We ran rev-vdW-DF2 on the reaction HfH(cyclo[CCHCHCHCH])Cp(NH)Cl* → Hf(cyclo[CCHCHCHCH])Cp(NH)Cl* + H* on Hf/N-terminated HfN(100) (remark: the saddle has no imaginary mode on a rigid slab) and found that its length of the breaking Hf-H bond in the transition state is 3.66 Å, its net atomic Bader charges summed over the adsorbate in the transition state is -1.98 e and its ZPE correction to Ea,fwd is -0.05 eV.